Relaxed structures from a DFT study of an N dangling bond (backed by three Ga) near the interface of HfO2 on GaN(0001)

They can include metastable forms and reference structures, such as a clean host or a free molecule. Learned potentials proposed many of the starting structures, and made any amorphous part.

A reaction's end (Ga75H4Hf36N75O73), relaxed in HSE06:
263
Lattice="11.4785 0 0 -0.4415 11.47 0 0.3635 -0.1144 23.3649" pbc="T T T"
N 6.721 0.422 0.086
N 8.952 2.602 0.089
N 5.778 3.379 0.084
N 2.569 3.976 0.116
N 4.891 6.387 0.123
N 1.837 7.025 0.147
N 10.25 7.872 0.099
N 0.994 10.253 0.117
N 0.572 1.589 0.193
N 10.977 4.722 0.155
N 6.999 8.636 0.209
N 4.165 9.346 0.219
N 8.009 5.637 0.275
N 9.331 10.926 0.333
N 3.667 0.979 0.368
Ga 4.373 4.571 0.722
Ga 0.554 8.428 0.705
Ga 8.818 9.077 0.726
Ga 8.485 0.845 0.79
Ga 10.734 2.91 0.825
Ga 7.548 3.788 0.782
Ga 1.261 5.261 0.803
Ga 9.835 6.108 0.828
Ga 5.84 10.078 0.845
Ga 2.797 10.596 0.768
Ga 5.392 1.627 0.872
Ga 2.247 2.201 0.901
Ga 6.631 6.86 0.947
Ga 3.555 7.609 0.895
Ga -0.335 11.386 0.991
N 4.444 4.575 2.721
N 0.513 8.392 2.709
N 8.882 9.135 2.726
N 8.469 0.763 2.755
N 5.38 1.541 2.804
N 2.269 2.258 2.836
N 10.678 3.002 2.794
N 7.576 3.815 2.755
N 1.357 5.317 2.765
N 9.778 6.101 2.782
N 3.578 7.621 2.821
N 5.827 9.976 2.799
N 2.73 10.667 2.761
N 6.665 6.856 2.85
N -0.374 11.414 2.887
Ga 6.712 0.273 3.428
Ga 3.61 0.979 3.407
Ga 8.902 2.536 3.41
Ga 5.797 3.336 3.394
Ga 2.697 4.06 3.404
Ga 11.085 4.801 3.413
Ga 8.02 5.588 3.429
Ga 4.888 6.334 3.429
Ga 1.796 7.105 3.4
Ga 10.225 7.895 3.383
Ga 7.131 8.666 3.411
Ga 4.058 9.418 3.405
Ga 0.982 10.139 3.425
Ga 9.309 10.912 3.412
Ga 0.505 1.747 3.464
N 5.805 3.31 5.35
N 6.703 0.239 5.371
N 3.603 0.989 5.359
N 0.498 1.761 5.404
N 8.9 2.527 5.375
N 2.706 4.064 5.364
N 11.091 4.817 5.377
N 8.013 5.593 5.38
N 4.911 6.353 5.375
N 1.813 7.111 5.364
N 10.217 7.886 5.354
N 7.132 8.648 5.368
N 4.048 9.404 5.363
N 0.955 10.158 5.38
N 9.325 10.926 5.367
Ga 8.463 0.738 6.012
Ga 5.373 1.512 5.968
Ga 2.277 2.268 5.981
Ga 10.66 3.042 6.031
Ga 7.575 3.805 5.995
Ga 4.476 4.572 5.99
Ga 1.377 5.331 6.007
Ga 9.78 6.105 6.009
Ga 6.679 6.87 6.005
Ga 3.582 7.628 5.997
Ga 0.494 8.381 6.016
Ga 8.892 9.149 6.02
Ga 5.809 9.92 5.999
Ga 2.723 10.674 5.995
Ga 11.095 11.435 5.995
N 11.536 -0.017 7.948
N 5.383 1.495 7.909
N 2.279 2.269 7.926
N 7.584 3.799 7.947
N 4.488 4.571 7.934
N 5.802 9.911 7.949
N 2.717 10.677 7.943
N 8.466 0.724 7.966
N 10.669 3.047 8.005
N 1.379 5.333 7.975
N 9.775 6.103 7.973
N 6.675 6.874 7.967
N 3.578 7.626 7.96
N 0.486 8.383 7.974
N 8.891 9.156 7.978
Ga 3.618 1.001 8.534
Ga 5.806 3.274 8.532
Ga 2.727 4.048 8.542
Ga 6.689 0.216 8.581
Ga 0.531 1.75 8.59
Ga 8.89 2.505 8.58
Ga 11.093 4.847 8.635
Ga 8.001 5.595 8.581
Ga 4.905 6.355 8.591
Ga 1.818 7.121 8.603
Ga 10.195 7.882 8.641
Ga 7.125 8.662 8.63
Ga 4.043 9.409 8.592
Ga 0.94 10.183 8.56
Ga 9.353 10.928 8.634
N 6.697 0.201 10.527
N 3.64 1.009 10.459
N 5.812 3.254 10.458
N 2.76 4.037 10.479
N 7.977 5.588 10.532
N 4.027 9.416 10.548
N 0.934 10.198 10.495
N 0.563 1.764 10.564
N 8.889 2.483 10.552
N 11.101 4.856 10.646
N 4.877 6.355 10.558
N 1.796 7.117 10.587
N 10.186 7.881 10.599
N 7.113 8.676 10.584
N 9.377 10.936 10.598
Ga 7.546 3.785 11.049
Ga 2.366 2.268 11.122
Ga 10.671 3.027 11.066
Ga 4.522 4.528 11.114
Ga 1.464 5.28 11.129
Ga 6.665 6.893 11.142
Ga 0.467 8.45 11.116
Ga 2.705 10.719 11.079
Ga 11.578 -0.02 11.248
Ga 8.439 0.668 11.16
Ga 5.393 1.49 11.158
Ga 3.563 7.656 11.187
Ga 9.7 6.122 11.293
Ga 8.877 9.159 11.334
Ga 5.769 9.939 11.263
O 10.593 2.787 12.915
O 7.511 3.68 12.919
O 4.791 4.223 12.94
O 2.051 5.271 12.942
H 8.853 9.251 12.889
O 2.501 11.029 12.863
O 5.362 1.272 12.96
O 2.495 2.395 13.017
O 6.404 6.89 12.984
O 0.633 8.628 12.989
O 0.332 0.084 13.119
O 8.305 0.609 13.083
O 9.267 6.244 13.067
O 3.391 7.864 13.072
O 5.644 9.919 13.123
Hf 8.811 2.468 13.893
Hf 1.534 7.049 13.89
Hf 0.692 1.933 13.98
Hf 6.426 5.095 14.084
Hf 3.915 0.826 14.166
Hf 5.139 8.037 14.179
Hf 3.333 4.343 14.33
Hf 1.225 10.205 14.331
O 4.698 6.032 14.61
Hf 6.875 11.086 14.611
O 11.44 5.993 14.69
O 8.991 4.095 15.044
Hf 9.43 6.189 15.004
O 6.809 9.011 14.983
O 1.873 0.81 15.145
O 1.477 3.416 15.196
O 3.077 10.46 15.168
O 10.458 1.835 15.358
O 3.97 2.532 15.449
O 2.414 5.915 15.421
O 5.566 0.384 15.545
O 7.738 1.706 15.493
O 1.447 8.288 15.472
O 7.432 6.287 15.555
O 6.021 4.087 15.776
O 11.324 10.167 15.795
O 8.536 10.74 15.867
O 4.284 8.381 16.105
O 9.686 7.946 16.222
Hf 0.697 4.955 16.328
Hf 10.717 0.184 16.674
Hf 6.017 2.222 16.695
Hf 7.838 8.873 16.66
Hf 9.378 3.144 16.891
O 9.978 5.27 16.856
Hf 4.188 10.386 16.857
Hf 2.529 2.217 17.041
Hf 2.983 7.124 17.002
O 6.227 10.162 17.148
Hf -0.002 8.588 17.165
O 4.657 5.864 17.315
O 2.433 4.348 17.357
Hf 6.682 5.459 17.411
O 0.844 1.218 17.545
O 0.735 6.602 17.499
O 7.546 3.449 17.568
O 11.374 3.62 17.62
O 3.549 0.519 17.709
O 6.922 7.498 17.887
O 2.064 8.897 17.859
O 9.807 1.446 18.03
O 4.426 2.826 18.1
O 10.63 10.2 18.183
O 6.117 0.92 18.348
O 8.197 9.577 18.672
Hf 3.83 4.732 18.799
O 8.409 5.792 18.828
Hf 10.374 5.618 18.862
O 4.416 9.849 18.853
O 3.07 6.716 19.07
O 10.441 7.644 19.118
Hf 11.53 2.264 19.195
O 5.87 4.84 19.241
Hf 6.376 10.566 19.169
O 2.13 2.74 19.328
Hf 4.34 1.149 19.613
O 10.076 3.721 19.652
Hf 7.904 7.59 19.711
Hf 2.852 8.917 19.717
Hf 9.649 10.476 19.948
O 11.407 0.561 20.306
O 8.363 0.165 20.432
O 6.435 8.91 20.434
O 2.334 10.696 20.37
O 5.72 0.062 20.739
O 5.555 2.502 20.695
O 1.366 5.115 20.78
O 1.355 7.886 20.854
O 3.91 4.702 20.953
O 9.041 8.737 20.989
Hf 6.162 4.405 21.15
O 10.068 5.897 21.073
O 4.001 7.922 21.131
O 6.885 6.459 21.179
O 11.158 9.864 21.247
O 2.957 1.474 21.325
O 11.677 2.844 21.295
O 7.936 3.409 21.28
Hf 10.841 7.829 21.296
Hf 2.142 3.339 21.437
Hf 2.642 6.436 21.441
Hf 7.099 1.337 21.498
Hf 1.442 -0.06 21.616
Hf 10.001 3.923 21.681
Hf 5.779 8.023 22.068
H 8.271 5.758 22.65
H 3.974 0.969 22.716
H 9.8 10.81 22.689

A reaction's end (Ga75H4Hf36N75O73), relaxed in HSE06:
263
Lattice="11.4785 0 0 -0.4415 11.47 0 0.3635 -0.1144 23.3649" pbc="T T T"
N 8.928 2.567 0.041
N 5.797 3.337 0.043
N 6.719 0.406 0.074
N 2.567 3.966 0.115
N 10.98 4.704 0.132
N 4.899 6.36 0.107
N 10.244 7.861 0.103
N 0.981 10.226 0.133
N 0.564 1.568 0.168
N 1.828 7.007 0.154
N 6.998 8.616 0.217
N 4.168 9.336 0.185
N 8.011 5.618 0.273
N 9.324 10.905 0.344
N 3.645 0.925 0.388
Ga 4.386 4.532 0.705
Ga 0.55 8.418 0.724
Ga 8.812 9.063 0.743
Ga 8.471 0.814 0.797
Ga 5.311 1.566 0.837
Ga 10.729 2.879 0.799
Ga 7.545 3.765 0.779
Ga 1.264 5.237 0.816
Ga 9.835 6.092 0.824
Ga 5.836 10.07 0.847
Ga 2.797 10.623 0.77
Ga 2.292 2.118 0.863
Ga 3.557 7.597 0.887
Ga 6.636 6.84 0.951
Ga -0.341 11.368 0.996
N 7.577 3.798 2.747
N 4.448 4.551 2.704
N 0.505 8.369 2.718
N 8.879 9.116 2.736
N 8.468 0.743 2.758
N 5.392 1.527 2.804
N 2.253 2.247 2.826
N 10.667 2.985 2.77
N 1.354 5.3 2.767
N 9.777 6.082 2.776
N 3.58 7.598 2.81
N 5.821 9.956 2.798
N 2.719 10.618 2.789
N 6.664 6.836 2.851
N -0.378 11.398 2.891
Ga 6.705 0.26 3.426
Ga 3.607 0.956 3.353
Ga 8.899 2.517 3.407
Ga 5.797 3.308 3.385
Ga 2.696 4.032 3.391
Ga 11.081 4.779 3.408
Ga 8.02 5.568 3.426
Ga 4.886 6.309 3.422
Ga 1.796 7.088 3.399
Ga 10.221 7.873 3.389
Ga 7.125 8.649 3.415
Ga 4.053 9.396 3.413
Ga 0.977 10.118 3.435
Ga 9.308 10.896 3.417
Ga 0.504 1.736 3.454
N 3.6 0.974 5.338
N 5.805 3.298 5.346
N 6.702 0.222 5.372
N 0.492 1.748 5.4
N 8.897 2.513 5.372
N 2.706 4.052 5.357
N 11.088 4.801 5.373
N 8.011 5.577 5.378
N 4.908 6.337 5.37
N 1.812 7.097 5.364
N 10.213 7.868 5.359
N 7.129 8.632 5.371
N 4.048 9.384 5.37
N 0.946 10.142 5.391
N 9.321 10.911 5.371
Ga 8.459 0.724 6.011
Ga 5.364 1.496 5.954
Ga 2.278 2.25 5.964
Ga 10.657 3.027 6.03
Ga 7.571 3.79 5.992
Ga 4.474 4.556 5.985
Ga 1.376 5.315 6.001
Ga 9.777 6.089 6.009
Ga 6.676 6.854 6.003
Ga 3.58 7.611 5.998
Ga 0.491 8.366 6.019
Ga 8.889 9.135 6.022
Ga 5.807 9.906 6.001
Ga 2.722 10.665 5.982
Ga 11.091 11.424 5.995
N 5.38 1.485 7.903
N 2.277 2.259 7.919
N 7.582 3.789 7.947
N 4.486 4.561 7.932
N 2.714 10.667 7.938
N 11.532 -0.026 7.951
N 8.464 0.715 7.967
N 10.666 3.038 8.006
N 1.376 5.323 7.973
N 9.772 6.092 7.975
N 6.673 6.863 7.967
N 3.575 7.615 7.963
N 0.482 8.372 7.979
N 8.889 9.146 7.982
N 5.8 9.902 7.952
Ga 3.616 0.991 8.527
Ga 5.803 3.263 8.528
Ga 2.724 4.037 8.536
Ga 6.686 0.208 8.578
Ga 0.53 1.742 8.586
Ga 8.887 2.496 8.579
Ga 11.09 4.838 8.633
Ga 7.999 5.585 8.582
Ga 4.902 6.345 8.589
Ga 1.815 7.111 8.603
Ga 10.192 7.871 8.644
Ga 7.122 8.652 8.629
Ga 4.039 9.401 8.588
Ga 0.94 10.175 8.557
Ga 9.35 10.92 8.636
N 6.696 0.196 10.528
N 3.638 1.003 10.456
N 5.811 3.247 10.458
N 2.758 4.033 10.477
N 7.974 5.581 10.536
N 4.025 9.412 10.548
N 0.933 10.194 10.496
N 0.56 1.761 10.564
N 8.886 2.478 10.554
N 11.098 4.852 10.648
N 4.875 6.35 10.558
N 1.793 7.114 10.59
N 10.183 7.874 10.606
N 7.111 8.671 10.584
N 9.373 10.931 10.603
Ga 2.365 2.262 11.114
Ga 10.667 3.023 11.064
Ga 7.543 3.778 11.053
Ga 4.521 4.522 11.108
Ga 1.461 5.275 11.125
Ga 6.662 6.888 11.138
Ga 0.464 8.447 11.116
Ga 2.703 10.715 11.081
Ga 11.576 -0.024 11.246
Ga 8.437 0.665 11.164
Ga 5.391 1.484 11.155
Ga 3.561 7.651 11.184
Ga 9.696 6.116 11.3
Ga 8.873 9.155 11.336
Ga 5.767 9.934 11.259
O 10.587 2.793 12.918
O 7.514 3.683 12.928
O 4.796 4.231 12.938
O 2.048 5.275 12.941
H 8.847 9.246 12.892
O 2.504 11.028 12.868
O 5.363 1.272 12.96
O 2.497 2.392 13.012
O 6.408 6.898 12.984
O 0.631 8.638 12.993
O 0.333 0.089 13.12
O 8.3 0.618 13.093
O 9.261 6.234 13.08
O 3.392 7.867 13.073
O 5.645 9.92 13.125
Hf 8.814 2.474 13.907
Hf 1.532 7.056 13.883
Hf 0.69 1.941 13.97
Hf 6.428 5.104 14.081
Hf 3.912 0.844 14.164
Hf 5.146 8.051 14.17
Hf 3.337 4.356 14.324
Hf 1.227 10.213 14.335
O 4.7 6.041 14.611
Hf 6.872 11.1 14.619
O 11.439 6.005 14.695
Hf 9.43 6.183 15.015
O 6.811 9.024 14.992
O 1.863 0.823 15.146
O 8.998 4.097 15.064
O 1.485 3.428 15.188
O 3.074 10.485 15.181
O 10.46 1.836 15.361
O 3.966 2.553 15.442
O 2.412 5.926 15.418
O 7.746 1.713 15.515
O 1.464 8.29 15.475
O 5.564 0.412 15.555
O 7.433 6.291 15.56
O 6.033 4.09 15.777
O 11.324 10.162 15.803
O 8.54 10.75 15.864
O 4.296 8.415 16.096
O 9.678 7.946 16.237
Hf 0.698 4.967 16.332
Hf 10.726 0.19 16.675
Hf 6.027 2.249 16.708
Hf 7.845 8.9 16.661
Hf 9.392 3.147 16.915
O 9.997 5.25 16.879
Hf 4.186 10.423 16.866
Hf 2.492 2.249 17.006
Hf 2.99 7.167 16.965
O 6.234 10.21 17.146
Hf -0.013 8.604 17.188
O 4.655 5.884 17.297
O 2.427 4.379 17.361
Hf 6.677 5.483 17.414
O 0.859 1.174 17.548
O 0.696 6.61 17.523
O 7.549 3.463 17.588
O 11.433 3.548 17.55
O 3.545 0.56 17.697
O 6.913 7.534 17.888
O 2.04 8.92 17.859
O 9.825 1.442 18.055
O 4.464 2.895 18.075
O 10.604 10.214 18.197
O 6.06 0.922 18.421
O 8.171 9.627 18.685
Hf 3.801 4.795 18.802
O 8.416 5.842 18.834
O 4.425 9.813 18.841
Hf 10.386 5.683 18.867
O 3.08 6.761 19.029
O 10.413 7.7 19.127
Hf 11.568 2.261 19.181
O 2.248 2.65 19.245
O 5.857 4.9 19.241
Hf 6.357 10.587 19.164
Hf 4.225 1.339 19.555
O 10.12 3.751 19.602
Hf 7.899 7.642 19.706
Hf 2.854 8.899 19.707
Hf 9.639 10.538 19.965
O 11.42 0.59 20.322
O 2.37 10.642 20.45
O 8.297 0.23 20.451
O 6.417 8.959 20.469
O 1.491 5.068 20.641
O 5.634 2.516 20.661
O 5.607 0.073 20.836
O 1.342 7.855 20.854
O 3.963 4.697 20.974
O 9.028 8.787 20.996
Hf 6.149 4.468 21.141
O 10.141 5.913 21.064
O 4.005 7.881 21.123
O 6.915 6.484 21.171
O 11.157 9.902 21.249
O 2.928 1.502 21.268
O 0.239 2.886 21.258
O 7.968 3.475 21.268
Hf 10.831 7.884 21.316
Hf 2.186 3.339 21.489
Hf 2.634 6.439 21.463
H 4.721 11.056 21.54
Hf 7.172 1.5 21.581
Hf 1.489 -0.052 21.668
Hf 10.039 3.946 21.653
Hf 5.786 8.01 22.088
H 8.269 5.738 22.649
H 9.803 10.784 22.702
